Mn3TiO6 (space group R3), transition: Curie; r2SCAN+U fit to orders, Monte Carlo; Curie temperature from energy mapping 127 K
Fe4Ir4B (space group P4/mmm); r²SCAN; maximum local magnetic moment 3.18 Bohr magnetons; J_s 0.00 T; absolute value of the spin polarization at E_F 0.0 %; energy by which FM order is favored over the best competing order -87 meV per magnetic atom
rock-salt CsF (space group Fm-3m); r²SCAN; bulk modulus K 26 GPa [lab value: bulk modulus 23.5 GPa (NaCl structure, 298 K, adiabatic)]
Rb2AgAuBr6 (space group I4/mmm); r2SCAN+rVV10; average volume per atom 31.9 Å³/atom
YPaPt2 (space group Pmn2_1); r²SCAN; computed bandgap 0.00 eV
LaPt2B (space group P6_222); r²SCAN; bulk modulus K 136 GPa
lithium sulfide (space group P6_3mc); HSE; computed bandgap 4.57 eV
NH4SnN2I3 (space group R3m); HSE; computed bandgap 2.53 eV